At the r2SCAN+rVV10 level, an AbC AbC-stacked parallel CdCl2-on-HfSe2 heterobilayer (site letters run upward, cations lowercase and anions uppercase, layers constrained to equal in-plane lattice constants) (remark: not checked against measurements) shows a VBM at Γ relative to the vacuum level above of -5.900 eV, a projected weight of the highest-energy valence band state on layer 1 from the bottom of 100 %, a projected weight of the highest-energy valence band state on layer 2 from the bottom of 0.00 %, a conduction band edge at M with respect to the vacuum level above the slab of -4.895 eV, a contribution of layer 1 from the bottom to the conduction band minimum of 100 % and a contribution of layer 2 from the bottom to the conduction band minimum of 0.00 %.
At the r2SCAN+rVV10 level, PtSSe(S-Pt-Se)/GaS in AbbA CaB stacking, PtSSe on top and its atoms listed from the bottom (site letters run upward, cations lowercase and anions uppercase, layers constrained to equal in-plane lattice constants) (remark: not checked against measurements) shows a valence band edge Ev relative to the upper vacuum level (at fractional position 0.23 along the line from Γ to K) of -5.463 eV, a projected weight of the highest-energy valence band state on layer 1 from the bottom of 49 %, a projected weight of the highest-energy valence band state on layer 2 from the bottom of 51 %, a conduction band edge Ec at 0.75 of the Γ–K distance from the zone center, relative to the vacuum level on the upper side of -4.153 eV, a contribution of layer 1 from the bottom to the conduction band minimum of 1 % and a contribution of layer 2 from the bottom to the conduction band minimum of 99 %.
According to optB86b-vdW, a vertically stacked bilayer of ZrSSe over SnS2 (ZrSSe ordered Se-Zr-S from below) in AbC BcA stacking (site letters run upward, cations lowercase and anions uppercase, layers constrained to equal in-plane lattice constants) (remark: not checked against measurements) has a VBM relative to the vacuum level above of -5.899 eV and a vacuum-aligned CBM (top-side vacuum reference) of -5.426 eV.
According to rev-vdW-DF2 with spin-orbit coupling, the MoSSe/MoSSe bilayer (AbA BcB, bottom layer Se-Mo-S, top layer S-Mo-Se, both read upward) (under a normal load of 4 GPa, stacking sequence read from the bottom, uppercase = anion) (remark: not checked against measurements) has a VBM at Γ relative to the vacuum level above of -4.599 eV, a projected weight of the highest-energy valence band state on layer 1 from the bottom of 46 %, a projected weight of the highest-energy valence band state on layer 2 from the bottom of 54 %, a conduction band edge at K with respect to the vacuum level above the slab of -4.023 eV, a contribution of layer 1 from the bottom to the conduction band minimum of 100 % and a contribution of layer 2 from the bottom to the conduction band minimum of 0.00 %.